Simulation summary

r2SCAN+D3(BJ) run on Hf2ZrTiSe8 (P2/m) finished: volume per atom = 24.5 Å³/atom
DFT-PBEsol run on SrCo2N2 (I4/mcm, no. 140), (100) facet, 6.0 Å film finished: workfunction = 3.26 eV
r2SCAN0 run on CaScAsO (Pmma, no. 51), neutral As antisite on the Sc site, 32-atom cell finished: theoretical largest gap near EF = 1.915 eV, theoretical E_gap (HOMO-LUMO) = 1.915 eV
GFN1-xTB (tight binding) run on BeAl6P2As5 (C2, no. 5), far pair (remark: doubtful: it includes the strain energy of another functional's geometry) finished: pair binding energy (negative = bound) = -0.016 eV
MGGAC run on Pd7Cu5, film with its surfaces parallel to the (100) planes, about 7 Å thick ({10-10} on the underlying hexagonal axes) finished: density of electronic states g(E) within roughly 0.2 eV on either side of the Fermi level = 1.228 states/eV per atom
DFT-r2SCAN run on Ru6Al5P (Immm, no. 71), (001) facet, 18.8 Å film finished: density of electronic states g(E) within roughly 0.2 eV on either side of the Fermi level = 0.700 states/eV per atom
r2SCAN+rVV10 run on zeta-Cu10Sn3 (P63/m, no. 176), Ag substituting for Cu (site 2 of 4), 1 in 20 finished: density of electronic states g(E) within roughly 0.4 eV on either side of the Fermi level = 0.212 states/eV per atom
DFT-HSE06 run on ordered GeS0.5Se0.25Te0.25 (R3m, no. 160), (11-20) facet, 5.9 Å film finished: ionisation energy = 5.33 eV
PET-OMat-S (machine-learned potential) run on Ta4W3Mo4 (C2/m, no. 12), neutral Ta antisite on the Mo site (next to 3 Mo, 2 Ta and 3 W), 44-atom cell, from the pure elements finished: ΔEf = -0.09 eV
r2SCAN+D4 run on Li2BrI (I-42d), (110) surface, 4.3 Å film finished: theoretical energy gap = 5.54 eV
rev-vdW-DF2 run on Au7InSn2Sb2 (Fmmm, no. 69) finished: density of electronic states g(E) within roughly 0.4 eV on either side of the Fermi level = 0.440 states/eV per atom
DFT-PBEsol run on hexagonal close-packed Sn, (0001) facet, 21.3 Å film finished: E_surf = 0.48 J m⁻²; vs measured: Sn (I41/amd): mean surface energy 0.69 J/m²